Computed values

At the PBEsol level, Sc3CoAl5 (Amm2) shows an electronic density of states near the Fermi level (within about 0.4 eV) of 0.548 states/eV per atom.
According to rMGGAC, the Cu_Ni defect in InNiSn (F-43m) (1 out of 8) has an electronic density of states near the Fermi level (within about 0.4 eV) of 0.333 states/eV per atom.
At the mBEEF level, Ni substituting for Au in Nb2Ru2Au (P4/mbm) (1 in 6) shows an electronic density of states near the Fermi level (within about 0.4 eV) of 0.602 states/eV per atom.
According to r²SCAN, the neutral Pt_Ru defect (site 2 of 4) in Ti2Ru4PtAl3 (R3m) (supercell size: 30 atoms) has an electronic density of states near the Fermi level (within about 0.4 eV) of 0.214 states/eV per atom.
According to PBEsol, Mg2Au3Ag2Hg2 (Cm) has an electronic density of states near the Fermi level (within about 0.4 eV) of 0.261 states/eV per atom.
According to HSE06, the neutral In_Zr defect in ZrIn6 (Fm-3m) (supercell size: 28 atoms) has an electronic density of states near the Fermi level (within about 0.4 eV) of 0.434 states/eV per atom.
According to HSE12s, the neutral V_F defect (6-fold site) in Cs2HgF5 (P4/mmm) (supercell size: 32 atoms) has an electronic density of states near the Fermi level (within about 0.4 eV) of 0.360 states/eV per atom.
According to PBEsol, the Ag_V defect in corundum-type V2O3 (R-3c) (1 out of 16) has an electronic density of states near the Fermi level (within about 0.4 eV) of 0.582 states/eV per atom, a spin polarisation in the vicinity of the Fermi level of 32.62 %, a total spin magnetic moment of the cell of 15.73 μB and a maximum local spin moment of 1.141 μB.
At the r²SCAN level, the Ni_Si defect (next to 3 Co, 3 Mo, 1 Ru and 3 Si) in Mo3RuCo2Si3 (P3m1) (1 out of 12) shows an electronic density of states near the Fermi level (within about 0.4 eV) of 0.650 states/eV per atom.
At the LDA level, the Al_Si defect in Y3Si2 (P4/mbm) (Al doping level: 25%) shows an electronic density of states near the Fermi level (within about 0.4 eV) of 0.910 states/eV per atom.
According to PBEsol, the neutral V_Mg defect in BaMg2AuZn (I4mm) (supercell size: 25 atoms) has an electronic density of states near the Fermi level (within about 0.4 eV) of 0.629 states/eV per atom.
According to HSE03, LaRuGe (P4/nmm) has an electronic density of states near the Fermi level (within about 0.4 eV) of 0.608 states/eV per atom.